Computed values

| Formula | Symmetry | System | Functional | Remark | Result |
|---|---|---|---|---|---|
| the reaction CH3CH2CH3* → CH3CH2CH2* + H* on Ir(211) | - | - | rev-vdW-DF2 | this method missed its lab check | energy barrier for the surface reaction from the adsorbed initial state 0.29 eV; transition-state energy referenced to the vapour-phase reactant -0.23 eV |
| Mo(NH$_{2}$)(OH)* decomposition to MoO(NH$_{2}$)* + H* over Mo/N-terminated β-Mo$_{2}$N(001) | - | - | harmonic transition-state theory on rev-vdW-DF2 | this method missed its lab check on barriers; the program warned about an electronic state | log₁₀ of the forward rate constant k$_{f}$ (s⁻¹) at 200 °C 6.6; log₁₀ of the forward rate constant k$_{f}$ (s⁻¹) at 300 °C 7.8; log₁₀ of the forward rate constant k$_{f}$ (s⁻¹) at 400 °C 8.6 |
| diamond cubic Si | Fd-3m | interstitial Si, charge +2 | DFT (r2SCAN) | such values missed their lab check; one k-point can split like atoms by about 0.3 eV; the frozen core may make Si's shifts 10 to 20% too large | initial-state chemical shift of the silicon 2p binding energy for one atom 0.0 Å from the centre of the defect, referenced to the perfect lattice 2.02 eV; mean initial-state Si 2p binding energy shift of 4 atoms at 2.5 Å from the defect centre, relative to the pristine crystal 1.14 eV; mean initial-state Si 2p binding energy shift of 6 atoms at 2.8 Å from the defect centre, relative to the pristine crystal 0.98 eV; mean initial-state Si 2p binding energy shift of 5 atoms at 4.5 Å from the defect centre, relative to the pristine crystal 0.55 eV |
| zinc-blende InP | F$\bar{4}$3m | B$_{\mathrm{P}}$ center | r2SCAN+rVV10 with HSE06 band edges | a further charge may be stable | most positive stable charge state 0.00 e; lowest stable charge state q -2 e |
| amorphous Ga-Zn oxide (Ga:Zn = 1:2) | - | Zn atom (neighbours O at 1.92, 1.97, 1.99 and 2.14 Å; nearest metal Ga at 3.00 Å; 4.4 Å from the defect) at an O vacancy (charge +1; the missing O was bonded to 4 Zn; nearest metals Zn at 1.7 Å, Zn at 1.7 Å, Zn at 2.2 Å, Zn at 3.2 Å and Zn at 3.3 Å) | LAK on r2SCAN geometries | a learned potential made the glass; the structure isn't a minimum in HSE06; this form is never the stable one in HSE06 | spin-up minus spin-down s-electron count in the atomic PAW sphere 0.002 electrons; α minus β p-electron population in the atom's PAW sphere 0.003 electrons; d spin density integrated over the atom's PAW sphere 0.002 electrons |
| Al$_{3}$Sc | Pm$\bar{3}$m | gallium impurity atoms dissolved, rich limits set by the pure elements or spontaneous vacancies, ignoring other compounds | RPBE on r2SCAN geometries | the same calculation in r2SCAN missed its lab check | equilibrium activation energy Q for diffusion via Al vacancies in the Al-rich limit, measured from its lowest-energy site 2.23 eV; Q (V_Al mechanism, equilibrium, Sc-rich, from the most stable site) 1.65 eV |
| vacuum-separated Hf$_{0.5}$Zr$_{0.5}$O$_{2}$ (101) slab containing 8 cation planes and constructed from the non-centrosymmetric orthorhombic structure (space group Pca2_1) | - | polar axis c, Hf and Zr in alternate planes, with 2 H2O taken up on each face and 1 × (H⁺ taken off on the positive face and H⁺ added on the negative face) per 37 Å² cell | r2SCAN+rVV10 | not checked against measurements; sensitive to the arrangement of H; the k-mesh can miss a band edge | electron affinity χ of the positively poled surface, referenced to the bulk conduction band minimum 2.28 eV; bulk-based EA of the negatively polarized surface 1.02 eV |
| wurtzite AlN with 8.33% La on the cation sublattice | - | stress-free, one quasi-random Al44La4N48 cell, uniform polarization reversal through the layered hexagonal structure | DFT (r2SCAN) | the same calculation in r2SCAN+rVV10 missed its lab check; real films switch at far lower fields | intrinsic switching field from the maximum slope of the energy path, forward 32.9 MV/cm; backward intrinsic coercive field (maximum-slope estimate from the switching path) 32.5 MV/cm |